Computed values

VSi2 in P6222, F migration by the interstitial mechanism, at the highest saddle for diffusion along [001], F next to 2 Si and 1 V / DFT (r2SCAN) / shortest fluorine-silicon distance: 1.80 Å / shortest fluorine-vanadium distance: 1.91 Å / separation of the fluorine atom from the closest ideal F-neighboring silicon lattice site: 1.40 Å / F jump distance: 2.00 Å